DFT results

| crystal | symmetry | theory | result |
|---|---|---|---|
| NbTa3Al4 | Pmmm | DFT (PBE) | formation energy from the elements -0.25 eV per atom |
| RuIrSi4 | R-3m | DFT (PBE) | volume per atom 15.5 Å³ per atom |